Q: What does r²SCAN give for RbGeSbBr6 (P312) (uniaxially strained by +2% along [0001])?
A: The lowest zone-center optical phonon frequency (negative if imaginary) is -61.79 cm⁻¹, the ⟨ε∞⟩ is 3.757, the long-wavelength index of refraction (isotropic average) is 1.938 and the birefringence (ne − no) is -0.307.

Task: estimate the PET-OMat-S (machine-learned potential) result for Mo5Ti3 (Im-3m).
Answer: VRH shear modulus G 13.12 GPa, Young's modulus (Voigt–Reuss–Hill average) 38.46 GPa, C11 250.8 GPa, C12 154.0 GPa, C44 3.13 GPa and νH 0.466

Q: What does rVV10 give for InBiSb2S6 (Cm)?
A: The atomic volume is 25 Å^3/atom.

Task: estimate the HSE12s result for Cu2BaSiSe2Te2 (C2).
Answer: bulk elastic modulus 31 GPa

Q: What does HSE give for Al3CuNbTa (R3m) (ε = +2% along [1-100], all other strain components zero)?
A: The strain-induced change in total energy is 5.586 meV per atom and the uniaxial tensile stress (negative in compression) is 6.157 GPa.

Q: What does MS0 give for GaAlPSb (Pmm2) (+1% biaxial strain in the (010) plane)?
A: The atomic volume is 25 Å^3/atom.

Q: What does HSE give for Ru2VZr (P4/mmm) (remark: without LO-TO splitting)?
A: The top zone-centre optical mode is 326 cm⁻¹.

Task: estimate the GFN1-xTB (tight binding) result for Ge3Si2 (R-3m) (+3% biaxial strain in the (0001) plane).
Answer: lowest zone-center optical phonon frequency (negative if imaginary) 45.85 cm⁻¹

Q: What does sX-LDA give for TlBi (P4/mmm)?
A: The computed energy band gap is 0.0 eV.

Task: estimate the HSE result for Ta5W (P4/mmm) (remark: without LO-TO splitting).
Answer: top zone-centre optical mode 175 cm⁻¹

Q: What does r²SCAN give for NiV2In3Se6 (P-62m)?
A: The DOS within ~0.4 eV of EF is 0.466 states/eV per atom, the spin polarization ratio near the Fermi energy is 54.34 %, the highest Gamma-point phonon wavenumber of the calculated cell is 297.8 cm⁻¹ and the maximum spin magnetic moment on a single atom is 1.370 μ_B.

Task: estimate the r²SCAN result for PbAuNi2 (Fm-3m).
Answer: computed energy band gap 0.0 eV